According to DD-r2SCAN, manganese substituting for gallium in InGaZnO₄ (IGZO) (space group P2/m) (with its cations ordered, net spin 2 μB at charge +2 and 3 μB at charge +1) (remark: from an extrapolated curve; such values missed their lab check) has a Franck–Condon relaxation energy in charge state +2 after a vertical transition from charge state +1 of 1.03 eV and a Huang–Rhys factor in charge state +2, starting from the geometry of charge state +1 of 25.
At the DFT-HSE06 level, a complex of titanium substituting for silicon and a carbon vacancy in 4H-silicon carbide (4H polytype, charge +1, spin 1/2, on the hexagonal site of C and the quasi-cubic site of Si, about Cs symmetry, nucleus: Si with 4 C at 1.88 to 1.93 Å, 4.79 Å from the atom with the most spin) shows a site spin magnetisation (Voronoi-cell integration) of 0.018 electrons, a PAW-sphere s spin population of the atom of 0.002 electrons, a Np↑ − Np↓ in the atom's PAW sphere of 0.008 electrons and a Nd↑ − Nd↓ in the atom's PAW sphere of 0.003 electrons.
At the transition-state theory on ωB97M-V//r2SCAN+rVV10 level, HfCl4 adsorbed on a full inhibitor layer of aniline (bound by aniline → C6H6N* + H*; 1.4 per nm²) on dried a-SiO₂ with strained, exposed Si sites and 1.4 free OH/nm² (1.45 nm² cell, gas at 10 Pa) (remark: not checked against measurements; one patch of a glass that a learned potential made; the slab has a lower form; with estimated vibrations) shows a lg θeq for molecular adsorption at 250 °C, with no reactions considered of -0.8.
At the PBE0-D3(BJ) level, gaseous [In(OH)]2 shows a central-atom-to-ligand In-O distance of 2.214 angstrom, an IAO net atomic charge on the central indium atom of 0.48 e, a Q_Bader of the central In of 0.73 e and a distance between the two central atoms of 3.599 angstrom.
According to PBE0-D3(BJ)//ωB97X-D3(BJ), the gas-phase dissociative electron attachment e⁻ + BCl2(StBu) → BCl2 + StBu⁻ (remark: not checked against measurements) has a thermodynamic threshold (T = 0 K) of 2.41 eV.
At the optB88-vdW//r2SCAN+rVV10 level, GeH4 adsorbed on adsorbate-free Ge(100) with p(2×2) dimer buckling (1.28 nm² cell) (remark: not checked against measurements) shows an adsorption energy of the intact molecule, negative when bound of -0.35 eV.
According to r2SCAN+rVV10, an O vacancy near the interface of amorphous La2O3 on amorphous SiO2 (1.8 Å into the amorphous La2O3 from interface 1, total charge 0, reaction: the O vacancy + H2 → 2 H on its cations) (remark: one path at one site in one model; a lower spin state wasn't relaxed; not checked against measurements) has an activation energy of the forward reaction of 0.19 eV.
According to ωB97M-V/C-PCM//B3LYP-D4, the Si–O cleavage reaction Si(OH)₃–OGa(OH)₂(H₂O) + F⁻ in water (gallium silicate cluster model) (3 further explicit waters, etchant at 1 mol/L, associative path) (remark: this method missed its lab check; a lower path may exist; the metal has fewer neighbors than in many solids, so may react far more easily than its film; the metal may hold too few waters; forms with a further bridge, which can be much lower, were left out) has an effective activation Gibbs energy at 25 °C (maximum rise above the lowest preceding minimum, reactants included) of 66.1 kJ/mol and a base-10 logarithm of the per-bond Eyring rate in s⁻¹ at 25 °C and an etchant concentration of 1 mol L⁻¹ of 1.2.
According to r2SCAN+rVV10, an isolated slab with 6 metal-atom layers built from bulk ferroelectric Pca21 Hf₀.₅Zr₀.₅O₂ in the (001) orientation (polar axis c, Hf and Zr in alternate planes, with 1 HCl taken up on each face per 26 Å² cell, faces named by its polarization as cut) (remark: not checked against measurements; the film left that phase as it relaxed, and what it became depends on the search) has an interplanar spacing of cation planes 1 and 2, indexed from the surface the polarization points toward of 2.308 angstrom, an interplanar spacing of cation planes 2 and 3, indexed from the surface the polarization points toward of 2.834 angstrom, an interplanar spacing of cation planes 3 and 4, indexed from the surface the polarization points toward of 2.300 angstrom, an interplanar spacing of cation planes 4 and 5, indexed from the surface the polarization points toward of 2.833 angstrom and an interplanar spacing of cation planes 5 and 6, indexed from the surface the polarization points toward of 2.309 angstrom.
According to DFT (LDA), La-substituted Al₀.₇₅Sc₀.₂₅N in the layered hexagonal phase, kept flat, with La at 16.7% cation-site occupancy (clamped to the wurtzite phase's (0001) plane at +2% biaxial strain, one quasi-random Al28Sc12La8N48 cell) (remark: not checked against measurements) has a lattice parameter a of 3.407 angstrom and a c-axis length of 4.625 angstrom.
According to scalar-relativistic r2SCAN, a free pair of neutral gallium atoms (lowest electronic state found) has an E(HOMO) at a distance of 1.2 Å of -5.82 eV, an E(HOMO) at a distance of 1.3 Å of -5.94 eV, an E(HOMO) at a distance of 1.4 Å of -5.90 eV, an E(HOMO) at a distance of 1.5 Å of -5.67 eV, an E(HOMO) at a distance of 1.6 Å of -5.47 eV and an E(HOMO) at a distance of 1.8 Å of -5.10 eV.
At the r2SCAN-D4/SMD//B3LYP-D4 level, the Si-O bond-breaking step in wet etching of low-k SiCOH (modeled by the Si(OSiH₃)₂(CH₃)-OSiH₃ cluster) by aqueous H₂PO₄⁻ (3 further explicit waters, etchant at 1 mol/L, associative path) (remark: this method missed its lab check; the change with temperature is unreliable) shows a base-10 logarithm of the per-bond Eyring rate in s⁻¹ at 80 °C and an etchant concentration of 1 mol L⁻¹ of 0.9 and a base-10 logarithm of the per-bond Eyring rate in s⁻¹ at 160 °C and an etchant concentration of 1 mol L⁻¹ of 1.1.
At the DFT-r2SCAN level, a single Ca impurity in OSG (SiCOH) with a CH3/Si ratio of 1 (charge +2, mean over cells) (remark: the glass is a bond-switching model; a saddle is unconfirmed) shows a q_Bader(Ca) at the migration saddle of 1.68 e, a total magnetic moment at the transition state of migration of 0 μ_B, a nearest-neighbour distance of Ca at the migration saddle point of 2.26 angstrom and an E_strain(TS) of the amorphous host, migration of 1.61 eV.
At the rev-vdW-DF2 level, Si-terminated TiSi(210) (lattice constants b < c < a) with adsorbed TiCl₃ (remark: this method missed its lab check on binding energies) shows a harmonic Gibbs free energy of adsorption at 10 Pa and 200 °C of -1.79 eV, a harmonic Gibbs free energy of adsorption at 10 Pa and 300 °C of -1.50 eV and a harmonic Gibbs free energy of adsorption at 10 Pa and 400 °C of -1.22 eV.
At the DFT-r2SCAN level, N_O in amorphous In-Ga-Zn-O (In:Ga:Zn = 2:3:1) (remark: a learned potential made the glass; not checked against measurements, and a related check on crystals missed; a single hole may be bound too weakly) shows a standard deviation of the (+1/0) charge transition level over sites of 0.47 eV, a standard deviation of the (0/-1) charge transition level over sites of 0.21 eV, an intersite standard deviation of the height of the (+1/0) level above the top of the valence band of 0.42 eV and an intersite standard deviation of the height of the (0/-1) level above the top of the valence band of 0.29 eV.
According to DFT-r2SCAN, off-center Cl on Ti's site in TiSi₂ (titanium disilicide) (space group Cmcm) has a relaxation volume V_rel calculated with a supercell of 216 lattice sites of 14.3 Å^3, a shortest defect–Si distance of 2.38 angstrom, an off-centre displacement of the Cl defect atom from its site of 0.80 angstrom and a Bader charge of the Cl defect atom of -1.00 e.
According to DD-RSH-CAM, gallium substituting for boron in c-boron nitride has a nearest-neighbour Ga–N distance, charge state 0 of 1.78 angstrom and a Δr(Ga) from the lattice site, q = 0 of 0.00 angstrom.
According to harmonic transition-state theory on rev-vdW-DF2, the dissociation of adsorbed CoO(CH₂CHCH₂) into adsorbed Co(CH₂CHCH₂) and O on Co(0001) (remark: this method missed its lab check on barriers) has a log10 of the forward rate constant in s⁻¹ at 200 °C of 8.7, a log10 of the forward rate constant in s⁻¹ at 300 °C of 9.4, a log10 of the forward rate constant in s⁻¹ at 400 °C of 9.9 and a log10 of the reverse reaction rate per site in s⁻¹ at unit coverages and 300 °C of 11.0.
According to PBE0-D3(BJ)//ωB97X-D3(BJ), the gas-phase dissociative electron attachment e⁻ + AlCl2(NEtMe) → AlCl2⁻ + NEtMe (remark: not checked against measurements) has a thermodynamic threshold (T = 0 K) of 1.52 eV.
According to binary-encounter-Bethe (BEB) theory on Hartree-Fock orbitals with an ωB97M-V threshold, gaseous OsOF3 (name: trifluorooxoosmium) (remark: not checked against measurements; Hartree-Fock's electronic state may differ from DFT's) has a total electron ionization cross section at 12 eV of 0.0152 Å², a total electron ionization cross section at 15 eV of 0.146 Å², a total electron ionization cross section at 20 eV of 0.864 Å², a total electron ionization cross section at 30 eV of 3.24 Å², a total electron ionization cross section at 50 eV of 5.90 Å² and a total electron ionization cross section at 70 eV of 7.06 Å².
According to RPBE ΔSCF on r2SCAN+rVV10 geometries, a surface Mo atom (bonded to 10 Mo, and to Cl and Hf of the adsorbate; 0.1 Å above the adsorbate-free surface's top heavy atom; one of 3 alike) beside the adsorbed product of the step HfCl4 → HfCl3* + Cl* on bare Mo(110) (coverage 0.89 per nm²) (remark: its lab check passed, but had no case like this; the product may have lower forms) has an EB(Mo 3d5/2) (EF = 0, calibrated to one experimental line) of 227.77 eV and a XPS chemical shift of Mo 3d5/2 from the substrate component of -0.13 eV.
According to LAK on r2SCAN geometries, a Zn atom (bonded to 4 O at 1.95 to 2.03 Å) in amorphous InGaZnO_x (In/Ga/Zn molar ratio 1/1/2) (defect-free, quenched sample 4) (remark: such values missed their lab check; a learned potential made the glass) has a ⁶⁷Zn quadrupolar coupling constant C_Q of 12.8 MHz.
According to harmonic transition-state theory on rev-vdW-DF2, the reaction Si(CH3)(OC(CF3)(CHC(CF3)(O)))* → hfac* + SiCH3* on Ru(0001) (hfac: hexafluoroacetylacetonate) (remark: this method missed its lab check on barriers) has a log10 of the forward rate constant in s⁻¹ at 200 °C of 9.8, a log10 of the forward rate constant in s⁻¹ at 300 °C of 10.3, a log10 of the forward rate constant in s⁻¹ at 400 °C of 10.7 and a log10 of the reverse reaction rate per site in s⁻¹ at unit coverages and 300 °C of 9.5.
According to r2SCAN+rVV10, the etch step (*Si)3SiH + Cl2(g) → (*Si)2SiHCl + *SiCl (Cl2 breaking the Si-Si back bond) on H-terminated Si(111) with one H per top-layer Si atom (1.15 nm² cell) (remark: not checked against measurements) has a pre-reaction adsorption energy, negative for a bound state of -0.23 eV and an energy change of reaction from isolated reactants to product, best site found of -0.74 eV.
According to PBEsol on r2SCAN geometries, slip by [100] on (010) in TaP (tantalum phosphide) (space group I4₁md) (between atomic planes 1.66 Å apart) (remark: not checked against measurements) has an unstable stacking fault energy γ_usf with relaxation only normal to the slip plane of 2909 mJ/m².
According to DFT-HSE06, LiIrAl₂ (space group Fm3̄m) (r2SCAN structure) has a ⟨vF⟩ of 10.3 ×10⁵ m/s.
At the RPBE//rev-vdW-DF2 level, a (211) slab of NbAl₃ (niobium trialuminide) (space group I4/mmm) (outer planes as cut: Nb/Al/Al/Al at depths of 0.0/0.4/0.8/1.3 Å, axes: 3.8 × 3.8 × 8.6 Å) (remark: not checked against measurements) shows a work function Φ of 3.52 eV.
At the rev-vdW-DF2 level, the surface reaction Al(CH₃)₃I_ads → Al(CH₃)₂I_ads + CH₃_ads over Cu(111) (remark: this method missed its lab check; an adsorbate has partly split) shows a transition-state energy relative to the adsorbed reactant of 0.73 eV.
At the LAK on r2SCAN geometries level, an O atom (neighbours Ga at 1.84 Å (which has 4 O), Ga at 1.96 Å (3 O), Zn at 2.10 Å (4 O), Ga at 2.33 Å (5 O); 2.71 Å from the defect) at an O vacancy (charge +1; the missing O was bonded to 1 In and 2 Ga; nearest metals Ga at 1.7 Å, In at 2.7 Å, Ga at 2.9 Å, Ga at 3.0 Å and Zn at 3.1 Å) in amorphous InGaZnO_x (In/Ga/Zn molar ratio 1/2/1) (remark: not checked against measurements; a learned potential made the glass; this form is never the stable one in HSE06) shows a ¹⁷O isotropic hyperfine coupling constant of -59.7 MHz, a smallest-magnitude principal value of the ¹⁷O hyperfine tensor of -50.1 MHz, an intermediate-magnitude principal component of the oxygen-17 hyperfine interaction of -50.2 MHz and a largest-magnitude principal value of the ¹⁷O hyperfine tensor of -78.9 MHz.
At the rev-vdW-DF2//PBE0-D3(BJ) level, the gas-phase reaction AlH2Cl → AlH2 + Cl (remark: not checked against measurements) shows a ΔH_298K of reaction of 486.1 kJ/mol.
According to r2SCAN+rVV10, PbTiO₃ in its perovskite form ((001) film at +2% biaxial strain, space group Amm2) (remark: not checked against measurements) has an effective co-ordination number of titanium of 4.6, a maximum titanium offset with respect to its site in the ideal structure of 0.31 angstrom and a maximum oxygen offset with respect to its site in the ideal structure of 0.03 angstrom.
According to B3LYP-D4/C-PCM, the second transition state in the aqueous oxidation of the Si-H bond of Si(BH3⁻)(SiH3)(OH)-H (a cluster model of silicon with boron) by HO2⁻ (3 further explicit waters, etchant at 1 mol/L, multistep oxidation; at this point: H-O forms, Si-H breaks, O-O breaks and H transfer) (remark: continuum solvation is poor at so high a charge) has a Si–H distance to the leaving group of 1.627 angstrom and an imag. freq. (abs. value) of 572 cm-1.